Relaxed structures from a DFT study of interstitial H near the interface of amorphous HfO2 on monolayer WSe2

They can include metastable forms and reference structures, such as a clean host or a free molecule. Learned potentials proposed many of the starting structures, and made any amorphous part.

A periodic cell (H9Hf50O104Se32W16, charge +1), relaxed in r2SCAN+rVV10:
211
Lattice="13.1978 0 0 0 11.4296 0 0 0 20.1295" pbc="T T T"
H 0.412 5.188 1.434
Se 0.422 3.364 1.525
Se 7.009 3.502 1.545
Se 10.339 3.499 1.536
Se 8.66 6.4 1.536
Se 11.912 6.42 1.544
Se 2.065 0.621 1.619
Se 11.975 0.636 1.586
Se 5.356 0.674 1.615
Se 8.686 0.652 1.557
Se 3.706 3.478 1.595
Se 2.134 6.433 1.578
Se 5.34 6.376 1.562
Se 0.423 9.241 1.584
Se 3.7 9.282 1.615
Se 7.035 9.261 1.574
Se 10.327 9.254 1.57
W 8.687 2.567 3.204
W 11.957 2.553 3.239
W 0.41 5.408 3.196
W 3.703 5.402 3.233
W 7.023 5.419 3.192
W 10.316 5.414 3.196
W 5.365 8.302 3.219
W 8.678 8.294 3.226
W 11.967 8.282 3.238
W 7.041 11.156 3.245
W 2.061 2.54 3.264
W 5.372 2.585 3.258
W 2.07 8.299 3.266
W 0.412 11.124 3.285
W 3.717 11.145 3.3
W 10.323 11.142 3.251
Se 5.369 6.373 4.837
Se 5.407 0.691 4.943
Se 8.683 0.685 4.91
Se 11.957 0.669 4.936
Se 0.401 3.525 4.899
Se 3.696 3.517 4.919
Se 7.062 3.538 4.869
Se 10.311 3.532 4.887
Se 2.043 6.363 4.882
Se 8.668 6.366 4.857
Se 11.955 6.358 4.88
Se 0.406 9.212 4.941
Se 3.735 9.22 4.942
Se 7.025 9.235 4.896
Se 10.318 9.23 4.916
Se 2.056 0.654 4.964
H 5.743 6.727 7.071
O 5.453 3.442 7.252
H 2.723 5.603 7.35
H 8.493 6.985 7.349
H 0.368 0.364 7.54
O 3.498 6.076 7.683
O 0.135 10.858 7.68
O 0.937 2.099 7.752
O 10.981 2.504 7.816
O 6.09 6.34 7.886
O 8.397 7.702 7.99
Hf 5.956 1.734 8.102
O 2.83 9.387 8.167
O 4.015 0.972 8.257
O 7.964 1.359 8.444
O 13.106 5.053 8.464
O 1.042 7.682 8.537
Hf 12.687 3.18 8.624
Hf 4.988 4.715 8.721
O 11.936 8.648 8.9
O 6.022 11.146 8.934
O 10.682 6.395 9.022
Hf 2.389 1.899 9.073
O 3.162 3.806 9.122
Hf 2.992 7.533 9.117
Hf 0.646 9.661 9.105
Hf 9.924 2.02 9.35
Hf 10.008 8.262 9.307
O 5.001 8.531 9.336
Hf 4.067 10.488 9.273
Hf 6.827 7.483 9.48
O 8.773 3.749 9.595
Hf 12.738 6.699 9.554
O 5.798 2.91 9.703
O 9.868 11.211 9.709
O 8.106 9.195 9.836
O 2.087 11.403 9.779
Hf 7.806 11.224 9.871
O 0.838 2.926 10.23
O 6.49 5.48 10.167
O 4.07 6.04 10.212
O 11.745 1.343 10.277
O 11.305 3.652 10.32
Hf 9.921 5.188 10.594
O 1.629 6.247 10.597
O 2.256 9.043 10.603
O 8.791 7.029 10.722
O 13.054 10.585 10.919
Hf 7.301 3.329 11.014
Hf 2.357 4.368 10.998
O 8.377 1.451 11.081
O 3.172 2.109 11.106
O 13.118 8.033 11.186
O 10.486 8.978 11.212
O 4.265 10.771 11.342
Hf 11.159 11.106 11.344
O 11.572 6.074 11.393
O 6.383 7.841 11.574
O 7.057 10.497 11.676
Hf 12.632 2.652 11.812
Hf 1.701 11.013 11.821
Hf 5.223 6.064 11.891
O 8.856 4.336 12.113
Hf 1.713 7.747 12.124
Hf 8.44 8.743 12.065
O 6.282 1.912 12.286
Hf 4.378 1.295 12.419
O 0.874 4.241 12.384
O 3.753 4.678 12.388
O 3.812 7.805 12.442
O 6.335 4.447 12.511
Hf 5.262 9.37 12.586
O 11.254 1.238 12.747
O 0.757 1.252 12.655
Hf 11.692 7.659 12.653
O 9.363 10.666 12.87
Hf 7.632 0.522 13.114
O 1.361 9.509 13.156
O 2.944 0.17 13.356
O 11.782 3.711 13.351
O 9.733 8.05 13.502
O 0.437 7.105 13.603
O 5.596 11.297 13.605
O 7.132 8.935 13.697
O 11.9 9.535 13.661
O 8.552 2.248 13.794
Hf 7.843 4.223 13.926
O 3.683 2.479 13.987
Hf 0.037 5.053 14.138
O 7.975 6.226 14.084
O 5.214 6.305 14.057
O 11.44 6.198 14.155
Hf 10.528 2.399 14.254
Hf 4.263 4.362 14.433
Hf 1.869 1.535 14.463
O 2.658 5.599 14.598
O 4.777 9 14.613
O 0.69 3.135 14.848
Hf 10.221 10.034 14.777
Hf 0.331 9.412 15.045
O 6.228 3.877 15.069
O 9.6 4.26 15.142
Hf 6.623 7.529 15.07
O 7.699 11.339 15.102
Hf 9.746 6.494 15.15
O 10.209 0.653 15.309
Hf 3.476 7.294 15.261
O 1.212 11.243 15.443
Hf 5.622 10.73 15.54
O 2.035 8.594 15.792
O 10.152 8.35 15.936
O 11.922 10.307 16.029
O 11.504 2.597 16.107
O 13.146 5.19 16.168
O 7.937 6.839 16.428
O 5.177 7.107 16.403
O 2.284 2.076 16.485
O 4.214 3.989 16.535
O 6.063 1.136 16.621
O 6.667 9.337 16.575
O 4.008 11.062 16.802
Hf 8.308 0.774 16.92
O 8.127 2.859 16.873
Hf 0.237 3.22 16.906
O 12.867 8.011 16.854
Hf 11.396 0.575 17.143
Hf 6.19 3.385 17.06
O 10.196 5.842 17.1
O 2.936 6.588 17.089
O 9.607 10.598 17.176
Hf 10.089 3.722 17.259
Hf 1.942 0.141 17.407
O 0.083 1.185 17.608
Hf 1.665 8.003 17.847
Hf 10.807 8.905 17.791
Hf 12.357 6.126 17.909
O 9.964 1.685 17.998
O 6.444 5.129 18.044
Hf 3.21 3.106 18.084
O 11.894 4.1 18.182
Hf 4.734 6.47 18.221
Hf 8.164 6.425 18.304
O 1.385 9.95 18.333
Hf 5.083 0.491 18.399
O 1.415 3.756 18.394
O 7.305 0.05 18.521
Hf 7.086 9.424 18.519
O 8.865 8.361 18.602
O 5.226 2.567 18.657
O 11.743 10.54 18.712
O 3.114 1.116 18.792
O 8.997 4.568 18.933
O 0.788 6.607 18.911
O 6.454 7.492 18.903
H 12.694 10.413 18.9
O 11.264 7.413 18.959
O 3.596 8.07 18.956
O 3.617 4.97 19.149
H 2.69 5.283 19.193
H 4.106 8.904 19.155
O 5.269 10.086 19.167
H 8.433 3.971 19.442

A periodic cell (H9Hf50O104Se32W16, charge +1), relaxed in r2SCAN+rVV10:
211
Lattice="13.1978 0 0 0 11.4296 0 0 0 20.1295" pbc="T T T"
H 0.333 5.515 1.438
Se 7.007 3.508 1.546
Se 10.342 3.501 1.539
Se 8.655 6.405 1.536
Se 11.881 6.441 1.524
Se 2.062 0.634 1.623
Se 11.978 0.648 1.588
Se 5.354 0.682 1.617
Se 8.685 0.661 1.558
Se 0.424 3.416 1.562
Se 3.7 3.482 1.6
Se 2.147 6.443 1.574
Se 5.34 6.381 1.564
Se 0.424 9.251 1.582
Se 3.7 9.292 1.615
Se 7.034 9.268 1.574
Se 10.324 9.266 1.568
W 8.686 2.575 3.207
W 11.959 2.557 3.246
W 0.407 5.425 3.196
W 3.702 5.407 3.235
W 7.022 5.425 3.193
W 10.315 5.418 3.195
W 5.364 8.31 3.219
W 8.678 8.301 3.225
W 11.966 8.29 3.234
W 7.04 11.162 3.246
W 2.058 2.544 3.272
W 5.371 2.592 3.261
W 2.07 8.306 3.265
W 0.411 11.13 3.286
W 3.715 11.152 3.302
W 10.324 11.15 3.252
Se 5.367 6.38 4.838
Se 5.406 0.697 4.944
Se 8.683 0.692 4.911
Se 11.957 0.671 4.939
Se 0.399 3.536 4.902
Se 3.695 3.523 4.923
Se 7.061 3.545 4.871
Se 10.311 3.538 4.889
Se 2.043 6.373 4.883
Se 8.669 6.372 4.856
Se 11.952 6.369 4.879
Se 0.405 9.216 4.939
Se 3.735 9.227 4.942
Se 7.025 9.241 4.896
Se 10.319 9.236 4.914
Se 2.054 0.657 4.968
H 5.747 6.726 7.069
O 5.454 3.443 7.252
H 2.725 5.604 7.347
H 8.494 6.985 7.349
H 0.368 0.364 7.54
O 3.5 6.077 7.683
O 0.135 10.859 7.679
O 0.937 2.1 7.75
O 10.98 2.505 7.814
O 6.091 6.339 7.886
O 8.397 7.703 7.989
Hf 5.956 1.734 8.102
O 2.83 9.388 8.166
O 4.015 0.972 8.256
O 7.963 1.359 8.444
O 13.105 5.054 8.462
O 1.042 7.683 8.536
Hf 12.686 3.18 8.622
Hf 4.989 4.716 8.721
O 11.936 8.648 8.899
O 6.021 11.146 8.934
O 10.682 6.396 9.022
Hf 2.388 1.899 9.072
O 3.162 3.807 9.12
Hf 2.991 7.533 9.116
Hf 0.646 9.661 9.104
Hf 9.924 2.021 9.348
Hf 10.008 8.263 9.306
O 5 8.531 9.336
Hf 4.066 10.489 9.272
Hf 6.827 7.484 9.479
O 8.772 3.75 9.594
Hf 12.737 6.699 9.553
O 5.798 2.91 9.703
O 9.868 11.212 9.708
O 8.105 9.196 9.836
O 2.087 11.404 9.778
Hf 7.806 11.225 9.871
O 0.838 2.927 10.228
O 6.49 5.481 10.167
O 4.069 6.039 10.212
O 11.745 1.343 10.275
O 11.305 3.652 10.319
Hf 9.921 5.189 10.593
O 1.629 6.248 10.596
O 2.256 9.043 10.602
O 8.79 7.03 10.722
O 13.054 10.585 10.918
Hf 7.301 3.33 11.013
Hf 2.357 4.369 10.996
O 8.376 1.452 11.08
O 3.172 2.11 11.105
O 13.117 8.034 11.185
O 10.486 8.979 11.211
O 4.264 10.772 11.342
Hf 11.158 11.107 11.343
O 11.572 6.075 11.392
O 6.382 7.842 11.573
O 7.056 10.497 11.675
Hf 12.632 2.653 11.81
Hf 1.701 11.013 11.82
Hf 5.222 6.065 11.891
O 8.856 4.337 12.112
Hf 1.713 7.748 12.123
Hf 8.44 8.744 12.064
O 6.281 1.913 12.286
Hf 4.378 1.296 12.418
O 0.873 4.242 12.382
O 3.752 4.68 12.388
O 3.811 7.806 12.44
O 6.334 4.447 12.51
Hf 5.261 9.37 12.585
O 11.254 1.239 12.745
O 0.756 1.252 12.654
Hf 11.692 7.66 12.652
O 9.363 10.666 12.869
Hf 7.631 0.523 13.114
O 1.361 9.509 13.155
O 11.781 3.712 13.349
O 2.943 0.171 13.355
O 9.732 8.051 13.501
O 0.437 7.106 13.602
O 5.595 11.298 13.604
O 7.131 8.936 13.697
O 11.899 9.536 13.66
O 8.551 2.248 13.794
Hf 7.842 4.224 13.925
O 3.683 2.479 13.986
Hf 0.036 5.053 14.136
O 7.973 6.227 14.083
O 5.212 6.306 14.057
O 11.439 6.2 14.153
Hf 10.527 2.4 14.252
Hf 4.262 4.363 14.432
Hf 1.868 1.536 14.462
O 2.656 5.6 14.598
O 4.776 9.001 14.612
O 0.689 3.136 14.846
Hf 10.221 10.035 14.775
Hf 0.331 9.413 15.045
O 6.227 3.879 15.069
O 9.599 4.262 15.14
Hf 9.745 6.495 15.148
Hf 6.622 7.53 15.069
O 7.698 11.34 15.101
O 10.209 0.654 15.306
Hf 3.474 7.295 15.262
O 1.211 11.243 15.442
Hf 5.621 10.731 15.539
O 2.034 8.595 15.793
O 10.151 8.351 15.935
O 11.921 10.306 16.029
O 11.502 2.598 16.104
O 13.145 5.192 16.165
O 7.935 6.84 16.427
O 5.175 7.107 16.403
O 2.284 2.077 16.483
O 4.213 3.99 16.535
O 6.062 1.137 16.62
O 6.665 9.338 16.575
O 4.007 11.063 16.801
Hf 8.307 0.775 16.919
O 8.126 2.861 16.872
Hf 0.236 3.221 16.904
O 12.867 8.011 16.852
Hf 11.396 0.576 17.141
Hf 6.188 3.386 17.06
O 10.195 5.843 17.098
O 2.933 6.589 17.091
O 9.605 10.599 17.174
Hf 10.088 3.724 17.257
Hf 1.941 0.142 17.406
O 0.082 1.186 17.605
Hf 1.663 8.004 17.848
Hf 10.804 8.907 17.789
Hf 12.355 6.127 17.904
O 9.963 1.687 17.995
O 6.444 5.13 18.043
Hf 3.209 3.108 18.084
O 11.893 4.102 18.178
Hf 4.733 6.471 18.221
Hf 8.163 6.427 18.302
O 1.384 9.951 18.332
Hf 5.081 0.493 18.399
O 1.415 3.762 18.387
O 7.304 0.051 18.521
Hf 7.084 9.425 18.519
O 8.863 8.363 18.601
O 5.226 2.568 18.656
O 11.741 10.542 18.71
O 3.113 1.118 18.791
O 8.998 4.571 18.932
O 0.781 6.612 18.914
O 6.453 7.493 18.903
H 12.691 10.415 18.9
O 11.26 7.413 18.956
O 3.594 8.07 18.958
O 3.617 4.97 19.15
H 2.689 5.281 19.195
H 4.104 8.904 19.157
O 5.268 10.088 19.167
H 8.436 3.974 19.443

A periodic cell (H9Hf50O104Se32W16, charge -1), relaxed in r2SCAN+rVV10:
211
Lattice="13.1978 0 0 0 11.4296 0 0 0 20.1295" pbc="T T T"
H 1.642 4.287 0.52
Se 6.977 3.529 1.548
Se 0.477 3.597 1.454
Se 8.642 6.412 1.55
Se 1.994 0.664 1.647
Se 5.305 0.712 1.619
Se 8.656 0.683 1.587
Se 11.944 0.721 1.645
Se 3.638 3.506 1.618
Se 10.349 3.504 1.602
Se 2.008 6.404 1.607
Se 5.281 6.404 1.569
Se 11.935 6.391 1.593
Se 0.376 9.265 1.622
Se 3.631 9.304 1.631
Se 6.998 9.289 1.575
Se 10.31 9.276 1.59
W 8.637 2.598 3.235
W 0.364 5.4 3.243
W 3.647 5.432 3.243
W 6.975 5.447 3.194
W 10.28 5.425 3.233
W 5.316 8.334 3.219
W 8.64 8.321 3.228
W 1.961 2.601 3.267
W 5.339 2.616 3.275
W 2.022 8.314 3.297
W 11.929 8.292 3.269
W 0.351 11.152 3.32
W 3.671 11.178 3.308
W 6.992 11.185 3.25
W 10.285 11.16 3.282
W 11.911 2.574 3.374
Se 5.324 6.409 4.84
Se 8.63 0.704 4.923
Se 3.634 3.537 4.917
Se 7.013 3.575 4.881
Se 10.232 3.563 4.948
Se 1.991 6.376 4.912
Se 8.617 6.397 4.86
Se 11.903 6.381 4.928
Se 10.269 9.239 4.934
Se 3.694 9.253 4.946
Se 6.979 9.261 4.891
Se 2.013 0.685 4.971
Se 5.364 0.722 4.955
Se 11.9 0.662 4.997
Se 0.357 3.558 4.978
Se 0.363 9.232 4.966
H 2.907 5.793 7.046
H 5.86 6.632 7.033
O 5.428 3.428 7.262
H 8.485 7.055 7.29
H 0.369 0.36 7.534
O 3.546 6.099 7.707
O 0.124 10.869 7.733
O 0.948 2.075 7.771
O 10.983 2.499 7.824
O 6.157 6.288 7.892
O 8.4 7.725 7.985
Hf 5.963 1.712 8.061
O 2.82 9.383 8.193
O 4.027 0.956 8.276
O 7.97 1.351 8.449
O 13.104 5.039 8.506
O 1.044 7.671 8.546
Hf 12.696 3.161 8.613
Hf 4.996 4.697 8.72
O 11.94 8.642 8.91
O 6.033 11.13 8.927
O 10.683 6.391 9.024
Hf 2.401 1.887 9.079
O 3.172 3.793 9.14
Hf 2.992 7.515 9.112
Hf 0.657 9.652 9.115
Hf 9.925 2.014 9.346
Hf 10.013 8.258 9.295
O 5.016 8.521 9.331
Hf 4.079 10.475 9.279
Hf 6.837 7.47 9.47
O 8.772 3.741 9.595
Hf 12.739 6.694 9.559
O 5.817 2.887 9.689
O 9.87 11.203 9.706
O 8.111 9.19 9.847
O 2.1 11.396 9.802
Hf 7.807 11.221 9.87
O 0.843 2.912 10.232
O 6.495 5.463 10.188
O 4.083 6.044 10.207
O 11.755 1.329 10.264
O 11.299 3.635 10.326
Hf 9.923 5.179 10.588
O 1.642 6.243 10.604
O 2.257 9.04 10.624
O 8.791 7.022 10.713
O 13.052 10.571 10.932
Hf 7.294 3.32 11.01
Hf 2.358 4.36 10.993
O 8.38 1.444 11.083
O 3.182 2.107 11.117
O 13.124 8.022 11.194
O 10.49 8.97 11.211
O 4.289 10.758 11.346
Hf 11.157 11.101 11.337
O 11.57 6.067 11.393
O 6.392 7.834 11.577
O 7.061 10.491 11.68
Hf 12.635 2.638 11.801
Hf 1.695 10.989 11.832
Hf 5.23 6.06 11.891
O 8.848 4.342 12.107
Hf 1.725 7.736 12.133
Hf 8.445 8.738 12.06
O 6.284 1.897 12.283
Hf 4.384 1.276 12.416
O 0.87 4.23 12.373
O 3.751 4.683 12.383
O 3.824 7.799 12.448
O 6.321 4.427 12.522
Hf 5.276 9.36 12.599
O 0.757 1.236 12.653
O 11.253 1.235 12.73
Hf 11.694 7.656 12.654
O 9.37 10.659 12.867
Hf 7.637 0.512 13.118
O 1.361 9.488 13.168
O 11.772 3.706 13.329
O 2.948 0.153 13.355
O 9.733 8.045 13.5
O 0.439 7.078 13.596
O 5.603 11.287 13.617
O 7.145 8.93 13.7
O 11.906 9.516 13.68
O 8.553 2.243 13.784
Hf 7.849 4.219 13.924
O 3.692 2.468 13.978
Hf 0.02 5.042 14.116
O 7.975 6.22 14.092
O 11.431 6.191 14.14
O 5.231 6.301 14.06
Hf 10.527 2.397 14.244
Hf 4.288 4.349 14.421
Hf 1.875 1.523 14.461
O 2.685 5.583 14.603
O 4.796 8.989 14.624
O 0.684 3.12 14.819
Hf 10.22 10.03 14.787
O 6.245 3.866 15.07
O 9.604 4.254 15.128
Hf 6.638 7.532 15.088
Hf 0.332 9.389 15.073
O 7.712 11.338 15.1
Hf 9.747 6.487 15.155
O 10.24 0.646 15.278
Hf 3.498 7.275 15.272
O 1.212 11.235 15.442
Hf 5.628 10.726 15.56
O 2.064 8.585 15.778
O 10.172 8.339 15.936
O 11.925 10.299 16.043
O 11.499 2.596 16.09
O 13.134 5.186 16.133
O 7.955 6.851 16.439
O 5.2 7.097 16.413
O 2.29 2.072 16.461
O 4.233 3.972 16.518
O 6.074 1.122 16.628
O 6.678 9.346 16.598
O 12.902 8.009 16.809
O 4.009 11.067 16.803
Hf 8.303 0.771 16.931
O 8.135 2.853 16.857
Hf 0.244 3.218 16.874
Hf 11.404 0.58 17.129
Hf 6.208 3.401 17.074
O 10.199 5.825 17.084
O 2.959 6.58 17.096
O 9.608 10.598 17.129
Hf 10.096 3.72 17.262
Hf 1.949 0.148 17.406
O 0.086 1.195 17.595
Hf 1.688 8.005 17.843
Hf 10.806 8.914 17.791
Hf 12.379 6.121 17.895
O 9.965 1.676 17.983
O 6.47 5.146 18.029
Hf 3.22 3.127 18.074
O 11.907 4.093 18.155
Hf 4.75 6.49 18.246
O 1.439 3.826 18.293
Hf 8.186 6.434 18.328
O 1.393 9.951 18.306
Hf 5.084 0.504 18.418
O 7.318 0.058 18.537
O 5.243 2.573 18.645
O 8.877 8.381 18.59
Hf 7.088 9.435 18.562
O 11.707 10.565 18.712
O 3.117 1.139 18.776
O 9.021 4.573 18.925
O 0.784 6.635 18.886
O 11.264 7.402 18.91
O 6.475 7.499 18.91
O 3.609 8.091 18.936
H 12.629 10.463 19.005
O 3.719 4.94 19.141
H 4.104 8.924 19.172
O 5.261 10.092 19.15
H 2.832 5.229 19.44
H 8.543 4.003 19.544

A periodic cell (H9Hf50O104Se32W16, charge -1), relaxed in r2SCAN+rVV10:
211
Lattice="13.1978 0 0 0 11.4296 0 0 0 20.1295" pbc="T T T"
Se 8.586 6.429 1.29
Se 8.673 0.677 1.521
Se 0.468 3.441 1.527
Se 6.984 3.524 1.526
Se 2.037 0.599 1.614
Se 11.964 0.641 1.567
Se 5.329 0.669 1.577
Se 3.675 3.458 1.587
Se 10.339 3.542 1.56
Se 5.307 6.343 1.571
Se 11.921 6.321 1.588
Se 2.021 6.364 1.572
Se 0.378 9.2 1.581
Se 3.651 9.247 1.603
Se 10.297 9.232 1.565
Se 7.029 9.255 1.571
W 12.016 2.533 3.238
W 5.333 2.565 3.237
W 8.659 2.572 3.181
H 12.079 4.37 3.222
W 0.426 5.338 3.236
W 3.636 5.37 3.227
W 7.138 5.494 3.163
W 10.014 5.565 3.176
W 8.655 8.137 3.19
W 5.327 8.292 3.192
W 11.926 8.252 3.231
W 7.028 11.194 3.212
W 10.288 11.167 3.226
W 2.055 2.505 3.266
W 2.027 8.258 3.26
W 0.382 11.098 3.274
W 3.702 11.12 3.28
Se 7.038 3.555 4.834
Se 10.284 3.577 4.834
Se 5.364 6.35 4.789
Se 7.019 9.227 4.828
Se 2.043 0.605 4.949
Se 11.927 0.648 4.929
Se 5.396 0.681 4.931
Se 8.661 0.706 4.889
Se 3.69 3.491 4.91
Se 2.011 6.347 4.913
Se 11.873 6.316 4.863
Se 0.359 9.18 4.928
Se 3.712 9.193 4.919
Se 10.262 9.216 4.878
Se 0.443 3.462 4.96
Se 8.586 6.395 5.041
H 5.859 6.655 7.024
H 2.865 5.762 7.111
O 5.446 3.45 7.258
H 8.482 7.101 7.291
H 0.385 0.37 7.524
O 3.544 6.108 7.707
O 0.143 10.875 7.707
O 0.958 2.092 7.768
O 10.992 2.513 7.82
O 6.143 6.323 7.892
O 8.402 7.753 8.008
Hf 5.979 1.733 8.058
O 2.833 9.398 8.189
O 4.039 0.977 8.269
O 7.983 1.363 8.449
O 13.112 5.048 8.503
O 1.054 7.684 8.546
Hf 12.701 3.17 8.62
Hf 5.008 4.717 8.719
O 11.95 8.658 8.911
O 6.041 11.15 8.93
O 10.693 6.407 9.031
Hf 2.413 1.902 9.078
O 3.183 3.809 9.139
Hf 3.004 7.534 9.117
Hf 0.666 9.667 9.104
Hf 9.933 2.026 9.342
Hf 10.02 8.274 9.305
O 5.02 8.543 9.341
Hf 4.088 10.493 9.277
Hf 6.842 7.487 9.475
O 8.782 3.752 9.598
Hf 12.746 6.706 9.558
O 5.83 2.904 9.686
O 9.878 11.217 9.707
O 2.108 11.41 9.792
O 8.12 9.207 9.869
Hf 7.813 11.235 9.877
O 0.855 2.926 10.233
O 6.503 5.481 10.183
O 4.093 6.061 10.212
O 11.771 1.341 10.254
O 11.308 3.646 10.328
Hf 9.929 5.192 10.593
O 1.649 6.254 10.605
O 2.26 9.05 10.621
O 8.801 7.034 10.723
O 13.064 10.583 10.922
Hf 7.305 3.33 11.011
Hf 2.366 4.374 10.995
O 8.384 1.455 11.085
O 3.189 2.114 11.114
O 13.127 8.028 11.196
O 10.5 8.984 11.217
O 4.282 10.772 11.348
Hf 11.171 11.113 11.33
O 11.58 6.072 11.398
O 6.395 7.846 11.582
O 7.056 10.506 11.685
Hf 12.644 2.653 11.801
Hf 1.709 11 11.827
Hf 5.238 6.071 11.894
O 8.86 4.35 12.113
Hf 1.726 7.748 12.134
Hf 8.448 8.751 12.067
O 6.286 1.91 12.286
Hf 4.386 1.291 12.423
O 0.88 4.243 12.378
O 3.764 4.686 12.382
O 6.337 4.442 12.515
O 3.824 7.811 12.455
Hf 5.278 9.373 12.601
O 0.762 1.247 12.652
O 11.255 1.249 12.717
Hf 11.698 7.66 12.658
O 9.367 10.668 12.87
Hf 7.636 0.523 13.123
O 1.367 9.502 13.162
O 11.786 3.714 13.335
O 2.95 0.166 13.358
O 9.74 8.055 13.505
O 0.442 7.101 13.606
O 5.6 11.3 13.62
O 7.148 8.94 13.706
O 11.913 9.527 13.672
O 8.556 2.254 13.784
Hf 7.848 4.228 13.928
O 3.689 2.479 13.985
Hf 0.035 5.053 14.127
O 7.979 6.229 14.098
O 5.231 6.309 14.062
Hf 10.532 2.404 14.238
O 11.439 6.198 14.15
Hf 4.275 4.362 14.428
Hf 1.871 1.531 14.464
O 2.672 5.601 14.585
O 4.796 9.004 14.623
O 0.689 3.13 14.828
Hf 10.23 10.031 14.78
O 6.234 3.88 15.069
O 9.608 4.26 15.129
Hf 6.643 7.541 15.099
Hf 0.335 9.39 15.069
O 7.699 11.361 15.108
Hf 9.749 6.494 15.163
O 10.251 0.647 15.259
Hf 3.499 7.292 15.257
O 1.21 11.244 15.441
Hf 5.622 10.737 15.563
O 2.081 8.613 15.772
O 10.173 8.345 15.94
O 11.929 10.297 16.04
O 11.506 2.597 16.086
O 13.153 5.187 16.145
O 7.953 6.848 16.45
O 5.191 7.103 16.41
O 2.284 2.084 16.473
O 4.219 3.987 16.524
O 6.059 1.139 16.637
O 6.671 9.354 16.596
O 8.123 2.858 16.841
O 12.926 8.001 16.79
O 4.003 11.076 16.805
Hf 8.292 0.779 16.938
Hf 0.24 3.22 16.891
Hf 11.398 0.583 17.116
Hf 6.195 3.401 17.069
O 10.215 5.833 17.085
O 2.947 6.582 17.073
O 9.602 10.614 17.12
Hf 10.093 3.727 17.247
Hf 1.942 0.149 17.405
O 0.08 1.192 17.594
Hf 1.681 8.01 17.824
Hf 10.771 8.923 17.803
Hf 12.375 6.129 17.892
O 9.959 1.683 17.971
O 6.445 5.142 18.043
Hf 3.209 3.123 18.084
O 11.903 4.098 18.152
Hf 4.73 6.481 18.236
O 1.381 9.954 18.306
Hf 5.075 0.511 18.425
O 1.414 3.779 18.361
Hf 8.159 6.427 18.355
O 7.303 0.06 18.538
O 8.861 8.391 18.579
Hf 7.067 9.433 18.567
O 5.224 2.588 18.651
O 11.702 10.569 18.704
O 3.108 1.135 18.784
O 8.997 4.546 18.887
O 0.803 6.616 18.869
O 11.281 7.423 18.913
O 6.446 7.505 18.89
O 3.6 8.092 18.916
H 12.634 10.45 18.962
O 3.618 4.973 19.138
H 4.099 8.925 19.147
O 5.241 10.094 19.146
H 2.697 5.292 19.237
H 8.525 3.971 19.505
